Computed values

Within DFT-PBE, a sheet of GeSe (remark: doubtful) is found to have an E_vac − E_CBM of 3.8 eV.